First-principles data

crystal & case & theory & remark & min. Si-N bond distance [Å] & d$_{max}$(Si–N) [Å] & bond length between surface Si and adsorbate O [Å] \\
\hline
a-Si$_{3}$N$_{4}$ with 4.3 NH$_{2}$/nm² and 4.3 NH/nm² & surface Si atom (bonded to 3 N, and to O of the adsorbate; 2.2 Å below the adsorbate-free surface's top heavy atom) beside reacted MeCHO (inserted into a surface Si-N bond), surface coverage 0.86 nm⁻² & r²SCAN+rVV10 & one small patch, and a learned potential made the glass; the surface is metastable, as it has a lower form; other products may be lower & 1.70 & 1.73 & 1.67 \\